Simulation summary

formula	symmetry	system	theory	remark	result
a-InGaO (In:Ga = 3:1)	-	Ga atom (bonded to 5 O; 3.39 Å from the defect) at interstitial H (charge -1; as H on metal; nearest metals In at 1.9 Å, In at 2.0 Å, Ga at 2.7 Å, In at 3.2 Å and In at 3.2 Å)	r²SCAN	not checked against measurements; a learned potential made the glass; usually not the lowest form at this charge; includes a lasting rearrangement of the glass; without the cell's charged background, about 0.2 eV higher per unit of positive charge; with the core hole its sign may differ	initial-state Ga 1s binding-energy shift (relative to its element's mean in the defect-free film) 0.23 eV; initial-state Ga 1s binding-energy shift (relative to the same atom without the defect) 0.03 eV
tetragonal barium titanium oxide	P4mm	point defect Er$_{\mathrm{Ba}}$	HSE	the perfect host is probably unstable at 0 K; a further charge may be stable; this method missed its lab check	highest stable charge 1 e; lowest stable charge 0.00 e
BAs (F-43m) with S on 3.12% of the As sites (1.1×10²¹ cm⁻³)	-	periodic array of neutral dopants, at the undoped r2SCAN lattice, no spin-orbit coupling	r²SCAN	the same calculation in HSE06 missed its lab check	Fermi level above the valence band edge 1.624 eV; optical effective mass of the electrons 0.398 m_e; unscreened plasma energy 1.99 eV
amorphous indium gallium zinc oxide with an atomic ratio of In:Ga:Zn = 2:1:3	-	Ga atom (neighbours O at 1.81, 1.85, 1.87 and 1.88 Å; nearest metal Zn at 2.88 Å), defect-free, quenched sample 4	r2SCAN ΔSCF	not checked against measurements; a learned potential made the glass	core-level Ga 2p binding-energy shift (relative to its element's mean in the defect-free film) -0.22 eV
splitting of adsorbed Ir(chd) into adsorbed Ir plus adsorbed chd on iridium (100)	-	chd: 1,3-cyclohexadiene	optB88-vdW//rev-vdW-DF2	the same calculation in rev-vdW-DF2 missed its lab check; the barrier may be too low, as DFT didn't follow the whole path; the saddle is mainly another motion than the bond's breaking	activation barrier from the adsorbed reactant 1.10 eV
otherwise H-covered 3C-SiC(001)-2×1	-	reaction SiHCl3(g) → SiCl3* + H* (dissociative adsorption) at the two atoms of one dimer (bare Si and bare Si), 1.52 nm² cell	r2SCAN+rVV10	-	Si-Si distance at the transition state (a bond that the reaction forms) 3.23 Å; H-Si distance at the transition state (a bond that the reaction forms) 1.72 Å; Si-H distance at the transition state (a bond that the reaction breaks) 1.62 Å; lower bound on the transition state's imaginary frequency 138 cm-1
zinc monoxide (ZnO)	-	Ag$_{\mathrm{Zn}}$-N$_{\mathrm{O}}$ complex, charge 0, C1 symmetry, atom: the defect's N, with 3 Zn and 1 Ag as neighbours	r²SCAN	-	on-site force constant (stiffest axis, with all other atoms held) 15.0 eV/Å²; on-site force constant (middle axis, with all other atoms held) 10.7 eV/Å²; on-site force constant (softest axis, with all other atoms held) 9.62 eV/Å²
cubic diamond (carbon)	-	point defect Se$_{\mathrm{C}}$, net spin 1 μB at charge +1 and 0 μB at charge 0	HISS	from an extrapolated curve; such barriers missed their lab check, and real ones can be far lower	classical capture barrier from the configuration-coordinate curves (electron capture at charge +1) 0.80 eV
p(2×2) buckled-dimer model of the bare Si$_{0.5}$Ge$_{0.5}$(100) surface	-	one impact of a neutral 50 eV Ar atom, incident along the normal, aimed at a point 0.1 Å from the highest atom, which is Ge, on a line that passes 0.09 Å from Ge at the top and 1.84 Å from Ge 1.7 Å below the top, slab at 0 K, depths below the host's highest atom, negative above it	r2SCAN molecular dynamics	one trajectory, not a mean	kinetic energy of the projectile (at 33.7 fs) 4.15 eV; kinetic energy of the projectile (at 47.3 fs) 4.27 eV
reaction Ru(cymene)(chd)* → Ru(chd)* + cymene* on Ru(0001) precovered with 3.8 NH per nm²	-	1.59 nm² cell, chd: 1,3-cyclohexadiene, cymene: p-cymene	harmonic transition-state theory on rev-vdW-DF2	this method missed its lab check on clean surfaces' barriers; DFT didn't follow the whole path; the saddle is mainly another motion than the bond's breaking; may be too fast, as any rise to the separated fragments isn't counted	log10 of the forward rate constant in s⁻¹ (200 °C) 3.3; log10 of the forward rate constant in s⁻¹ (300 °C) 4.9; log10 of the forward rate constant in s⁻¹ (400 °C) 6.0
Al vacancy near the interface of a Si$_{3}$N$_{4}$ layer on the polar faces of Al$_{0.25}$Ga$_{0.75}$N	-	1.4 Å into the Al0.25Ga0.75N from interface 2, the N face, (000-1), of Al0.25Ga0.75N against Si3N4, at a site bonded to 4 N	HISS	one site in one model; includes a wider rearrangement of the stack; not converged with the cell's size; a broken-symmetry spin state; the same calculation in HSE06 missed its lab check	effective correlation energy U (charge -1) 0.43 eV
ferroelectric orthorhombic (Pca2_1) Hf$_{0.5}$Zr$_{0.5}$O$_{2}$(111) sandwiched between short-circuited Pt(111) electrodes	-	6 cation planes thick, ordered alloy, fcc Pt strained to fit the film, abrupt single-domain model, polarization counted from cubic fluorite, with 1 O added for each outermost cation at its top interface, polarized away from the top interface	r2SCAN+rVV10	not checked against measurements; an electrode reconstructed; an electrode reconstructed in the reference capacitor	shift of the top interface's electron barrier from the stoichiometric interface's 0.66 eV
P21/c Hf$_{0.5}$Zr$_{0.5}$O$_{2}$ with 12.5% of the cations replaced by Ho, charge-balanced by O vacancies at 3.12% site concentration	-	stress-free, one quasi-random Hf14Zr14Ho4O62 cell	GGA-PBEsol	not checked against measurements	shortest edge of the pseudocubic cell 5.159 Å; middle edge of the pseudocubic cell 5.210 Å; longest edge of the pseudocubic cell 5.311 Å
a-SiBCN (8 at.% H, Si$_{28}$B$_{24}$N$_{54}$C$_{8}$H$_{10}$ supercell)	-	one Xe atom, at one cell's bottleneck, in a ring of 5 Si, 4 B, 1 C and 8 N atoms, centred 1.65 Å from the nearest atom of the undisturbed glass, closest contact Xe to H 2.00 Å	rev-vdW-DF2 on r2SCAN+rVV10 geometries	not checked against measurements; the glass is a bond-switching model	barrier to permeation (highest point of the easiest path through the glass, relative to the free gas) 2.01 eV; barrier to diffusion (highest point of the easiest path through the glass, relative to the lowest site) 2.20 eV
Zr(NMe2)4 adsorbed on bare TiN(111), ending in Ti	-	coverage 0.68 per nm², intact	vdW-DF2	at best metastable, as a reacted form is lower in r2SCAN+rVV10	shortest bond from adsorbate N to surface Ti 2.32 Å
bare α-Al2O3(0001)	-	band of the rock of CH3 bonded to Si (the highest in wavenumber of 4 such; 3 modes per cell) at the reacting site after the step SiMe3Cl → SiMe3* + Cl*, 1.4 nm² cell	GGA-PBEsol	not checked against measurements; other bonds also changed, which the equation doesn't show; the product may have lower forms	infrared intensity (per cell, field normal to the surface) 65 km/mol
HfZrO4	Pc	Mg on Hf's site next to Y on Hf's site, polar orthorhombic phase, Hf and Zr in alternate (001) planes, charge 0, spin 1/2, about C1 symmetry, nucleus: Mg with 6 O at 1.98 to 2.32 Å, part of the defect, 3.04 Å from the atom with the most spin	PBEsol on HSE06 geometries	a lower, rearranged state exists	quadrupole coupling eQVzz/h of ²⁵Mg 8.93 MHz; net spin on the atom (in its Voronoi cell) 0.001 electrons
amorphous InGaZnO4 (cooled at 3 K/ps)	-	O atom (bonded to 1 In, 1 Ga and 1 Zn; 2.98 Å from the defect) at an O vacancy (charge 0; the missing O was bonded to 2 In and 1 Ga; nearest metals In at 1.4 Å, In at 2.3 Å, Ga at 2.4 Å, In at 3.1 Å and Zn at 3.2 Å)	LAK on r2SCAN geometries	such values missed their lab check; a learned potential made the glass	quadrupole coupling C_Q of ¹⁷O -3.97 MHz
reaction Al(N(CH3)2)2I* → Al(N(CH3)2)I* + N(CH3)2* on Al/Cu-terminated θ-CuAl2(101)	-	-	RPBE//rev-vdW-DF2	this method puts whole depositions too far uphill	reaction energy (each species adsorbed separately) -0.09 eV
amorphous Ga-Zn oxide (Ga:Zn = 1:2)	-	O atom (bonded to 2 Ga and 1 Zn at 1.81 to 2.08 Å), defect-free, quenched sample 7	r²SCAN	such values missed their lab check; a learned potential made the glass; the sign means little, as η is near 1	quadrupole coupling C_Q of ¹⁷O -4.81 MHz; field-gradient asymmetry η 0.98
(2×1) Ge(100) with one fluorine atom chemisorbed on each atom of the surface dimers	-	etch step (*Ge)2(*GeF)GeF + MeOH(g) → (*Ge)2(*GeF)Ge(OCH3) + HF(g) (MeOH replacing F), 1.28 nm² cell	transition-state theory on r2SCAN+rVV10	this method missed its lab check on barriers; the products lie above the transition state	log10 of the rate of crossing the barrier in s⁻¹ (from the gas at 1 Torr, per free site, 250 °C) 4.5; log10 of the rate of crossing the barrier in s⁻¹ (from the gas at 1 Torr, per free site, 600 °C) 3.3; log10 of the rate constant of crossing the barrier in s⁻¹ (from the adsorbed state, 25 °C) 5.5; log10 of the rate constant of crossing the barrier in s⁻¹ (from the adsorbed state, 250 °C) 8.3; log10 of the rate constant of crossing the barrier in s⁻¹ (from the adsorbed state, 600 °C) 9.8
zinc-blende GaAs	F-43m	Ca on Ga's site, charge -1, atom: As with 3 Ga at 2.40 Å and 1 Ca at 2.73 Å, 2.7 Å from the defect	HSE06 ΔSCF on r2SCAN geometries	such values missed their lab check; one k-point can split like atoms by about 0.3 eV	core-level As 3d binding-energy shift (relative to the perfect crystal) -0.88 eV
[Fe(C$_{3}$H$_{2}$O$_{4}$)(OH)(H$_{2}$O)$_{2}$]⁻ anion in water	-	trigonal bipyramidal, quintet, ligand bound by 2 carboxyl O; ligand, in any protonation state: malonate	ωB97M-V/SMD//B3LYP-D4 with no outer waters	-	lowest Wiberg bond order from Fe to the ligand's carboxyl O 0.18; highest Wiberg bond order from Fe to the ligand's carboxyl O 0.21; Wiberg bond order from Fe to hydroxide 0.39; lowest Wiberg bond order from Fe to water 0.12; highest Wiberg bond order from Fe to water 0.15
interstitial H near the interface of GeO2 on Ge(001)	-	5.0 Å into the amorphous GeO2 from interface 1, bonded to 1 O at charge +1, bonded to 1 O at charge -1, Fermi level at the VBM of Ge, against H2 molecules	r²SCAN	one site in one model; the H stays a proton, with its electrons on the stack's own atoms; not converged with the cell's size; not checked against measurements	formation energy (charge 0) 0.36 eV